Calculated properties

1. Tc-Al compound Tc2Al in I4/mmm: r²SCAN (remark: metallic, and in good metals electrons carry most of the heat) K/G 1.84, longitudinal sound velocity 6.90 km/s, sound velocity v_T (shear mode) 3.87 km/s, average speed of sound 4.31 km/s, Debye temperature (Θ_D) 534 K, κ_min 1.4 W/(m·K)
2. MnPtIrO6 (manganese platinum iridium oxide) in P-31c: r²SCAN site-averaged Mn spin moment m_s in atom-centred spheres 3.76 Bohr magnetons
3. rhombohedral ScF3 in R-3c: r2SCAN shifted to the HSE06 gap energy at which direct absorption first reaches 1 per micrometre 9.30 eV, calculated optical absorption onset relative to E_g 0.40 eV, energy at which direct absorption first reaches 10 per micrometre 9.36 eV, coefficient of direct absorption for 589 nm light 0.00 per μm, limiting efficiency of a 0.5-micrometre-thick solar cell based on the direct absorption spectrum 0.0 %
4. Sc6Ge2Se3S in C2/m: r²SCAN B_0 86 GPa